DFT results

SrCaAsI (Pmm2, orthorhombic)
functional: PBEsol
remark: without LO-TO splitting
highest-frequency Γ mode without LO–TO splitting: 240 cm^-1

WMoO6 (I4/mmm), -1.5% biaxial strain in the (100) plane
functional: PBEsol
c-axis lattice parameter: 14.99 Å
mass per unit volume: 5.794 g/cc
average nearest-neighbor distance: 1.875 Å
smallest first-neighbour distance of tungsten: 1.861 Å
d_max from W to its first coordination shell: 1.906 Å
relative change in the (100) interplanar spacing: 1.209 %

W3GeSi5 (Imm2, orthorhombic), -0.8% biaxial strain in the (001) plane
functional: PBE
remark: doubtful
DOS within ~0.2 eV of E_F: 0.115 states/eV per atom

cassiterite (SnO2), +1.6% uniaxial strain along [001]
functional: PBE+D3(BJ)
E_strain: 2.691 meV per atom
stress along the uniaxial loading direction (positive for tension): 4.414 GPa

GaAl2P2As (Imm2)
functional: PBEsol
d_max from P to its first coordination shell: 2.377 Å

Ba2HfNbO6 (P4/mmm, tetragonal)
functional: PBEsol
unit cell dimension a: 4.119 Å
c-axis lattice parameter: 8.255 Å
mass per unit volume: 7.611 g/cc
average nearest-neighbor distance: 2.218 Å

ZnO (P42/mnm, tetragonal)
functional: PET-MAD-S 1.6 (machine-learned potential)
lowest zone-centre optic mode frequency (negative when imaginary): 50.97 cm^-1

ordered Mg0.5Zn0.5O (R3m, rhombohedral)
functional: PBEsol
C33: 223.6 GPa
C44: 36.22 GPa

ordered In0.5Ga0.5AlO3 (R3, rhombohedral)
functional: revPBE+D3(BJ)
calculated lowest direct band-gap energy E_dir: 3.289 eV

ordered Si0.75Ge0.25O2 (Pmmm, orthorhombic), +1.5% uniaxial strain along [100]
functional: r2SCAN
hole conductivity effective mass (directional harmonic mean): 1.245 m_0
E_strain: 3.141 meV per atom
stress along the uniaxial loading direction (positive for tension): 8.467 GPa

ordered Sn0.1Si0.4Ge0.5 (I-4m2, tetragonal)
functional: LDA
heat of formation: 0.1 eV per atom

MgZnSe2 (P3m1), +0.8% biaxial strain in the (0001) plane
functional: HSE06@PBE
calculated lowest direct band-gap energy E_dir: 2.605 eV